{"compound": "amorphous gallium-zinc oxide (5:1 Ga:Zn)", "system": "O atom (bonded to 3 Ga; 3.85 Å from the defect) at interstitial H (charge -1; as a hydroxyl; nearest metals Ga at 2.4 Å, Ga at 2.5 Å, Ga at 2.5 Å, Ga at 2.6 Å and Zn at 2.6 Å)", "method": "LAK on r²SCAN geometries", "remark": "such values missed their lab check; a learned potential made the glass; metals trap two of the electrons; includes a lasting rearrangement of the glass", "electric quadrupole coupling constant C_Q of the O-17 nucleus [MHz]": 5.45}
{"compound": "amorphous indium-zinc oxide (1:2 In:Zn)", "system": "O atom (bonded to 2 In and 2 Zn; to 2 In and 3 Zn without the defect; 3.31 Å from the defect) at an O vacancy with one H 2.4 Å away (charge -1; as H on metal; the missing O was bonded to 2 In and 2 Zn; the metals nearest to the vacant site are In at 1.8 Å, Zn at 2.2 Å, In at 2.4 Å, Zn at 2.4 Å and Zn at 3.5 Å)", "method": "r²SCAN", "remark": "such values missed their lab check; a learned potential made the glass; it may ionize in a larger cell; metals trap two of the electrons, and in HSE06 such forms are almost never as stable as charge +1", "electric quadrupole coupling constant C_Q of the O-17 nucleus [MHz]": 3.00, "η_Q": 0.38}
{"compound": "amorphous indium-gallium oxide (1:5 In:Ga)", "system": "O atom (bonded to 3 Ga; 2.68 Å from the defect) at an O vacancy (charge +2; the missing O was bonded to 4 Ga; nearest metals Ga at 2.2 Å, Ga at 2.3 Å, Ga at 3.1 Å, Ga at 3.1 Å and Ga at 3.1 Å)", "method": "r²SCAN", "remark": "such values missed their lab check; a learned potential made the glass; includes a lasting rearrangement of the glass", "electric quadrupole coupling constant C_Q of the O-17 nucleus [MHz]": 5.55, "η_Q": 0.31}
{"compound": "amorphous Ga-Zn oxide (Ga:Zn = 1:2)", "system": "O atom (bonded to 1 Ga and 3 Zn at 1.87 to 2.05 Å), defect-free, quenched sample 5", "method": "LAK on r²SCAN geometries", "remark": "such values missed their lab check; a learned potential made the glass", "electric quadrupole coupling constant C_Q of the O-17 nucleus [MHz]": -2.92}
{"compound": "amorphous oxide with a metal composition of In:Ga:Zn = 1:4:1", "system": "O atom (of a hydroxyl; neighbours Ga at 1.85 Å (which has 4 O), Ga at 1.87 Å (5 O); H at 1.062 Å; 1.06 Å from the defect) at interstitial H (charge -1; as a hydroxyl; nearest metals Ga at 2.3 Å, Ga at 2.5 Å, Ga at 2.5 Å, Ga at 2.9 Å and In at 3.3 Å)", "method": "HSE06 on r²SCAN geometries", "remark": "such values missed their lab check; a learned potential made the glass; metals trap two of the electrons, and in HSE06 such forms are almost never as stable as charge +1; includes a lasting rearrangement of the glass", "electric quadrupole coupling constant C_Q of the O-17 nucleus [MHz]": 5.33, "η_Q": 0.10}
{"compound": "amorphous Ga-Zn oxide (Ga:Zn = 2:1)", "system": "O atom (bonded to 2 Ga and 1 Zn; to 2 Ga and 2 Zn without the defect; 2.52 Å from the defect) at interstitial H (charge -1; as H on metal; nearest metals Ga at 1.6 Å, Zn at 1.8 Å, Ga at 3.0 Å, Ga at 3.1 Å and Ga at 3.2 Å)", "method": "r²SCAN", "remark": "such values missed their lab check; a learned potential made the glass; usually not the lowest form at this charge; includes a lasting rearrangement of the glass", "electric quadrupole coupling constant C_Q of the O-17 nucleus [MHz]": 3.59, "η_Q": 0.47}
{"compound": "amorphous gallium-zinc oxide (1:5 Ga:Zn)", "system": "O atom (bonded to 1 Ga and 3 Zn; 3.12 Å from the defect) at an O vacancy holding one H (charge +1; as H on metal; the missing O was bonded to 1 Ga and 3 Zn; nearest metals Zn at 1.7 Å, Zn at 2.1 Å, Zn at 2.2 Å, Ga at 3.0 Å and Zn at 3.4 Å)", "method": "r²SCAN", "remark": "such values missed their lab check; a learned potential made the glass; the sign means little, as η is near 1", "electric quadrupole coupling constant C_Q of the O-17 nucleus [MHz]": 0.83, "η_Q": 0.98}
{"compound": "amorphous indium-zinc oxide (2:1 In:Zn)", "system": "O atom (bonded to 2 In and 2 Zn at 1.90 to 2.46 Å), undefected host, quenched structure no. 8", "method": "LAK on r²SCAN geometries", "remark": "such values missed their lab check; a learned potential made the glass", "electric quadrupole coupling constant C_Q of the O-17 nucleus [MHz]": 3.02}
{"compound": "amorphous indium-gallium oxide (2:1 In:Ga)", "system": "O atom (bonded to 3 In at 2.08 to 2.24 Å), undefected host, quenched structure no. 4", "method": "r²SCAN with semicore states", "remark": "such values missed their lab check; a learned potential made the glass", "electric quadrupole coupling constant C_Q of the O-17 nucleus [MHz]": 5.92}
{"compound": "amorphous indium-zinc oxide (5:1 In:Zn)", "system": "O atom (bonded to 3 In; to 4 In without the defect; 3.34 Å from the defect) at interstitial H (charge -1; as a hydroxyl; nearest metals Zn at 2.4 Å, In at 2.6 Å, In at 2.9 Å, In at 3.0 Å and In at 3.0 Å)", "method": "LAK on r²SCAN geometries", "remark": "such values missed their lab check; a learned potential made the glass; the structure isn't a minimum in HSE06; it may ionize in a larger cell; metals trap two of the electrons, and in HSE06 such forms are almost never as stable as charge +1; includes a lasting rearrangement of the glass", "electric quadrupole coupling constant C_Q of the O-17 nucleus [MHz]": 2.38}
{"compound": "amorphous gallium-zinc oxide (1:1 Ga:Zn)", "system": "O atom (bonded to 1 Ga and 2 Zn; 3.74 Å from the defect) at interstitial H (charge -1; as H on metal; nearest metals Ga at 1.5 Å, Zn at 2.1 Å, Ga at 2.7 Å, Zn at 2.9 Å and Ga at 3.1 Å)", "method": "LAK on r²SCAN geometries", "remark": "such values missed their lab check; a learned potential made the glass; usually not the lowest form at this charge; includes a lasting rearrangement of the glass", "electric quadrupole coupling constant C_Q of the O-17 nucleus [MHz]": 4.58}
{"compound": "amorphous oxide with a metal composition of In:Ga:Zn = 1:1:2", "system": "O atom (bonded to 3 In and 1 Zn; 3.77 Å from the defect) at interstitial H (charge +1; as a hydroxyl; nearest metals Ga at 2.5 Å, Zn at 2.6 Å, Ga at 2.7 Å, In at 2.7 Å and In at 2.8 Å)", "method": "r²SCAN", "remark": "such values missed their lab check; a learned potential made the glass; includes a lasting rearrangement of the glass", "electric quadrupole coupling constant C_Q of the O-17 nucleus [MHz]": -2.26, "η_Q": 0.58}
{"compound": "amorphous oxide with a metal composition of In:Ga:Zn = 2:1:2", "system": "O atom (bonded to 1 In and 3 Zn; 3.10 Å from the defect) at interstitial H (charge -1; as a hydroxyl; nearest metals In at 2.6 Å, In at 2.6 Å, Zn at 2.8 Å, In at 2.9 Å and Zn at 3.1 Å)", "method": "LAK on r²SCAN geometries", "remark": "such values missed their lab check; a learned potential made the glass; it may ionize in a larger cell; metals trap two of the electrons, and in HSE06 such forms are almost never as stable as charge +1", "electric quadrupole coupling constant C_Q of the O-17 nucleus [MHz]": 3.85}
{"compound": "amorphous indium-gallium oxide (3:1 In:Ga)", "system": "O atom (bonded to 2 In and 1 Ga; 1.99 Å from the defect) at interstitial H (charge -1; as a hydroxyl; nearest metals Ga at 2.3 Å, In at 2.6 Å, In at 2.8 Å, Ga at 3.0 Å and In at 3.3 Å)", "method": "HSE06 on r²SCAN geometries", "remark": "such values missed their lab check; a learned potential made the glass; the structure isn't a minimum in HSE06; it may ionize in a larger cell; metals trap two of the electrons, and in HSE06 such forms are almost never as stable as charge +1; includes a lasting rearrangement of the glass", "electric quadrupole coupling constant C_Q of the O-17 nucleus [MHz]": 5.78}
{"compound": "amorphous oxide with a metal composition of In:Ga:Zn = 3:1:1", "system": "O atom (bonded to 3 In and 1 Ga; 3.40 Å from the defect) at interstitial H (charge -1; as a hydroxyl; nearest metals Ga at 2.5 Å, In at 2.7 Å, Ga at 2.7 Å, In at 2.9 Å and Ga at 3.1 Å)", "method": "r²SCAN", "remark": "such values missed their lab check; a learned potential made the glass; it may ionize in a larger cell; metals trap two of the electrons, and in HSE06 such forms are almost never as stable as charge +1; includes a lasting rearrangement of the glass", "electric quadrupole coupling constant C_Q of the O-17 nucleus [MHz]": 2.11, "η_Q": 0.49}
{"compound": "amorphous In-Ga oxide (In:Ga = 1:1)", "system": "O atom (bonded to 2 In and 1 Ga; 3.83 Å from the defect) at an O vacancy holding one H (charge +1; as H on metal; the missing O was bonded to 1 In and 2 Ga; nearest metals Ga at 1.9 Å, In at 2.3 Å, Ga at 2.8 Å, In at 3.5 Å and In at 3.6 Å)", "method": "LAK on r²SCAN geometries", "remark": "such values missed their lab check; a learned potential made the glass", "electric quadrupole coupling constant C_Q of the O-17 nucleus [MHz]": 4.40}
{"compound": "amorphous oxide with a metal composition of In:Ga:Zn = 2:3:1", "system": "O atom (neighbours Ga at 1.83 Å (which has 4 O), Ga at 1.87 Å (4 O), In at 2.20 Å (6 O); 3.54 Å from the defect) at interstitial H (charge -1; as H on metal; nearest metals Zn at 1.6 Å, Zn at 1.8 Å, In at 2.6 Å, Ga at 3.1 Å and Ga at 3.4 Å)", "method": "r²SCAN", "remark": "such values missed their lab check; a learned potential made the glass; usually not the lowest form at this charge; includes a lasting rearrangement of the glass", "electric quadrupole coupling constant C_Q of the O-17 nucleus [MHz]": 4.11, "η_Q": 0.85}
{"compound": "amorphous Ga2O3", "system": "O atom (bonded to 3 Ga; 2.86 Å from the defect) at interstitial H (charge -1; as H on metal; nearest metals Ga at 1.5 Å, Ga at 2.6 Å, Ga at 2.6 Å, Ga at 2.7 Å and Ga at 3.4 Å)", "method": "HSE06 on r²SCAN geometries", "remark": "such values missed their lab check; a learned potential made the glass; usually not the lowest form at this charge", "electric quadrupole coupling constant C_Q of the O-17 nucleus [MHz]": 6.23}
{"compound": "amorphous oxide with a metal composition of In:Ga:Zn = 1:1:4", "system": "O atom (bonded to 1 Ga and 2 Zn; 2.66 Å from the defect) at an O vacancy holding two H (charge +2; as one H on metal and a hydroxyl; the missing O was bonded to 2 In and 2 Zn; nearest metals In at 1.9 Å, Zn at 2.1 Å, Zn at 2.2 Å, Ga at 3.1 Å and In at 3.2 Å)", "method": "LAK on r²SCAN geometries", "remark": "such values missed their lab check; a learned potential made the glass", "electric quadrupole coupling constant C_Q of the O-17 nucleus [MHz]": 4.23}
{"compound": "amorphous In-Ga-Zn oxide (In:Ga:Zn = 3:2:1)", "system": "O atom (of a hydroxyl; neighbours In at 2.26 Å (which has 6 O), In at 2.28 Å (7 O), In at 2.39 Å (6 O), In at 2.54 Å (6 O); H at 0.981 Å; 0.98 Å from the defect) at interstitial H (charge +1; as a hydroxyl; nearest metals In at 2.6 Å, In at 2.7 Å, In at 2.7 Å, Ga at 2.8 Å and In at 3.0 Å)", "method": "LAK on r²SCAN geometries", "remark": "such values missed their lab check; a learned potential made the glass", "electric quadrupole coupling constant C_Q of the O-17 nucleus [MHz]": -6.15, "η_Q": 0.35}
{"compound": "amorphous oxide with a metal composition of In:Ga:Zn = 10:1:1", "system": "O atom (bonded to 3 In at 2.07 to 2.10 Å), undefected host, quenched structure no. 5", "method": "r²SCAN with semicore states", "remark": "such values missed their lab check; a learned potential made the glass", "electric quadrupole coupling constant C_Q of the O-17 nucleus [MHz]": 5.54}
{"compound": "amorphous oxide with a metal composition of In:Ga:Zn = 2:1:3", "system": "O atom (bonded to 2 Ga and 1 Zn; 3.11 Å from the defect) at an O vacancy holding two H (charge +2; as one H on metal and a hydroxyl; the missing O was bonded to 2 In and 2 Zn; nearest metals In at 2.1 Å, In at 2.2 Å, Zn at 2.6 Å, Zn at 3.1 Å and Zn at 3.2 Å)", "method": "r²SCAN", "remark": "such values missed their lab check; a learned potential made the glass", "electric quadrupole coupling constant C_Q of the O-17 nucleus [MHz]": 5.09, "η_Q": 0.69}
{"compound": "amorphous oxide with a metal composition of In:Ga:Zn = 5:1:3", "system": "O atom (bonded to 1 In and 3 Zn; to 1 In and 2 Zn without the defect; 2.19 Å from the defect) at an O vacancy (charge +2; the missing O was bonded to 2 In and 2 Zn; nearest metals In at 2.1 Å, Zn at 2.4 Å, In at 2.6 Å, Zn at 2.8 Å and Zn at 2.8 Å)", "method": "HSE06 on r²SCAN geometries", "remark": "such values missed their lab check; a learned potential made the glass; includes a lasting rearrangement of the glass", "electric quadrupole coupling constant C_Q of the O-17 nucleus [MHz]": -0.96}
{"compound": "amorphous indium-zinc oxide (1:3 In:Zn)", "system": "O atom (bonded to 1 In and 3 Zn; 3.12 Å from the defect) at an O vacancy with one H 3.4 Å away (charge -1; as H on metal; the missing O was bonded to 4 Zn; the metals nearest to the vacant site are In at 1.8 Å, Zn at 1.9 Å, Zn at 1.9 Å, Zn at 2.7 Å and Zn at 3.1 Å)", "method": "HSE06 on r²SCAN geometries", "remark": "such values missed their lab check; a learned potential made the glass; it may ionize in a larger cell; metals trap two of the electrons, and in HSE06 such forms are almost never as stable as charge +1", "electric quadrupole coupling constant C_Q of the O-17 nucleus [MHz]": -1.47}
{"compound": "amorphous-phase InGaZnO₄", "system": "O atom (bonded to 2 Ga and 2 Zn; 3.76 Å from the defect) at an O vacancy with one H 2.4 Å away (charge -1; as H on metal; the missing O was bonded to 3 In and 1 Ga; the metals nearest to the vacant site are Ga at 1.4 Å, In at 1.9 Å, In at 2.1 Å, In at 2.5 Å and Ga at 3.4 Å)", "method": "LAK on r²SCAN geometries", "remark": "such values missed their lab check; a learned potential made the glass; it may ionize in a larger cell; metals trap two of the electrons, and in HSE06 such forms are almost never as stable as charge +1; the sign means little, as η is near 1", "electric quadrupole coupling constant C_Q of the O-17 nucleus [MHz]": 2.73}
{"compound": "amorphous In-Zn oxide (In:Zn = 1:5)", "system": "O atom (bonded to 1 In and 3 Zn; 2.98 Å from the defect) at an O vacancy holding one H (charge -1; as H on metal; the missing O was bonded to 1 In and 3 Zn; nearest metals Zn at 1.9 Å, Zn at 2.0 Å, Zn at 2.1 Å, In at 2.6 Å and Zn at 3.1 Å)", "method": "HSE06 on r²SCAN geometries", "remark": "such values missed their lab check; a learned potential made the glass; metals trap two of the electrons, and in HSE06 such forms are almost never as stable as charge +1", "electric quadrupole coupling constant C_Q of the O-17 nucleus [MHz]": -2.17}
{"compound": "amorphous In-Ga oxide (In:Ga = 1:2)", "system": "O atom (bonded to 2 In and 2 Ga; 3.18 Å from the defect) at an O vacancy holding one H (charge -1; as H on metal; the missing O was bonded to 3 Ga; nearest metals Ga at 1.6 Å, In at 2.2 Å, Ga at 2.3 Å, Ga at 2.9 Å and Ga at 3.4 Å)", "method": "r²SCAN", "remark": "such values missed their lab check; a learned potential made the glass; metals trap two of the electrons, and in HSE06 such forms are almost never as stable as charge +1", "electric quadrupole coupling constant C_Q of the O-17 nucleus [MHz]": 1.70, "η_Q": 0.77}